Computed values

Rb3Y2CrSe6 (C2/m) was studied in r2SCAN+rVV10, where its field gradient Vzz (Y) equals 2.51 ×10²¹ V/m², its field gradient's asymmetry (Y) equals 0.06, its field gradient Vzz (Cr) equals -0.40 ×10²¹ V/m², its field gradient's asymmetry (Cr) equals 0.78, its quadrupole coupling size (Cr) equals 1.45 MHz and its highest NQR line (Cr) equals 0.797 MHz.
NaTlAgCl3 (P2_1/m) was studied in r2SCAN+rVV10, where its field gradient Vzz (Ag) equals -2.19 ×10²¹ V/m² and its field gradient's asymmetry (Ag) equals 0.29.
YRuAl (Pbcm) was studied in DFT (r2SCAN), where its field gradient Vzz (Y) equals 6.82 ×10²¹ V/m², its field gradient's asymmetry (Y) equals 0.70, its field gradient Vzz (Ru) equals 9.12 ×10²¹ V/m², its field gradient's asymmetry (Ru) equals 0.72, its quadrupole coupling size (Ru) equals 101 MHz and its highest NQR line (Ru) equals 28.1 MHz.
EuZnSn (Pnma) was studied in DFT (r2SCAN), where its field gradient Vzz (Eu) equals 2.88 ×10²¹ V/m², its field gradient's asymmetry (Eu) equals 0.17, its quadrupole coupling size (Eu) equals 62.9 MHz, its highest NQR line (Eu) equals 18.8 MHz, its field gradient Vzz (Zn) equals 2.87 ×10²¹ V/m² and its field gradient's asymmetry (Zn) equals 0.17.
Within DFT (r2SCAN), La2Ni3PtSn4 (P-4m2) is found to have a field gradient Vzz (La) of 2.23 ×10²¹ V/m², a field gradient's asymmetry (La) of 0.61, a quadrupole coupling size (La) of 11.1 MHz and a highest NQR line (La) of 2.29 MHz.
YPd4Sn (Pbam) was studied in DFT (r2SCAN), where its field gradient Vzz (Y) equals -8.14 ×10²¹ V/m², its field gradient's asymmetry (Y) equals 0.30, its field gradient Vzz (Sn) equals 15.3 ×10²¹ V/m² and its field gradient's asymmetry (Sn) equals 0.80.
Sc3ZrAl8 (P3m1) was studied in DFT (r2SCAN), where its field gradient Vzz (Zr) equals -0.86 ×10²¹ V/m², its field gradient's asymmetry (Zr) equals 0.00, its quadrupole coupling size (Zr) equals 3.67 MHz and its highest NQR line (Zr) equals 1.10 MHz.
Within DFT (r2SCAN), Fe4Rh5 (I4/mmm) is found to have a field gradient Vzz (Fe) of -1.99 ×10²¹ V/m² and a field gradient's asymmetry (Fe) of 0.20.
Ga2CrMoO6 (C2/c) was studied in r2SCAN+U, where its field gradient Vzz (Ga) equals -3.49 ×10²¹ V/m², its field gradient's asymmetry (Ga) equals 0.98, its quadrupole coupling size (Ga) equals 14.4 MHz, its highest NQR line (Ga) equals 8.27 MHz, its field gradient Vzz (Cr) equals 1.98 ×10²¹ V/m² and its field gradient's asymmetry (Cr) equals 0.30.
Rb3PbNp3Se8 (R-3m) was studied in r2SCAN+rVV10, where its field gradient Vzz (Rb) equals -4.31 ×10²¹ V/m², its field gradient's asymmetry (Rb) equals 0.78, its quadrupole coupling size (Rb) equals 13.9 MHz, its highest NQR line (Rb) equals 7.63 MHz, its field gradient Vzz (Pb) equals 1.39 ×10²¹ V/m² and its field gradient's asymmetry (Pb) equals 0.89.
Within r2SCAN+rVV10, As2SO6 (P2_12_12) is found to have a field gradient Vzz (As) of -30.1 ×10²¹ V/m², a field gradient's asymmetry (As) of 0.47, a quadrupole coupling size (As) of 227 MHz, a highest NQR line (As) of 117 MHz, a field gradient Vzz (S) of -4.89 ×10²¹ V/m² and a field gradient's asymmetry (S) of 0.64.
TiNi4Zn (F-43m) was studied in DFT (r2SCAN), where its field gradient Vzz (Ti) equals 0.00 ×10²¹ V/m², its field gradient Vzz (Ni) equals -4.23 ×10²¹ V/m², its field gradient's asymmetry (Ni) equals 0.00, its quadrupole coupling size (Ni) equals 16.6 MHz, its highest NQR line (Ni) equals 8.28 MHz and its field gradient Vzz (Zn) equals 0.00 ×10²¹ V/m².
Ba4Se (Pm-3m) was studied in r2SCAN+rVV10, where its field gradient Vzz (Se) equals 0.00 ×10²¹ V/m².
Sr3CaNi (P2_1/m) was studied in DFT (r2SCAN), where its field gradient Vzz (Ca) equals 0.19 ×10²¹ V/m², its field gradient's asymmetry (Ca) equals 0.28, its quadrupole coupling size (Ca) equals 0.189 MHz, its highest NQR line (Ca) equals 0.040 MHz, its field gradient Vzz (Ni) equals -2.79 ×10²¹ V/m² and its field gradient's asymmetry (Ni) equals 0.05.
Within DFT (r2SCAN), LiAg2PO4 (I-4) is found to have a field gradient Vzz (Li) of -0.048 ×10²¹ V/m², a field gradient's asymmetry (Li) of 0.00, a quadrupole coupling size (Li) of 0.046 MHz, a highest NQR line (Li) of 0.023 MHz, a field gradient Vzz (P) of 0.01 ×10²¹ V/m² and a field gradient's asymmetry (P) of 0.00.
Within DFT (r2SCAN), Sr2GaAlS5 (Cmc2_1) is found to have a field gradient Vzz (Ga) of 4.19 ×10²¹ V/m², a field gradient's asymmetry (Ga) of 0.84, a quadrupole coupling size (Ga) of 17.3 MHz, a highest NQR line (Ga) of 9.63 MHz, a field gradient Vzz (Al) of 0.85 ×10²¹ V/m² and a field gradient's asymmetry (Al) of 0.50.